Computed values

When the krypton interstitial in V2SiO7 in Pa-3 is calculated with r2SCAN, the binding energy E_b of one inserted Kr atom is -2.66 eV, the effective volume of one added krypton atom is 0.6 Å3 and the net cell magnetic moment change ΔM for one added Kr atom is 0.00 μ_B.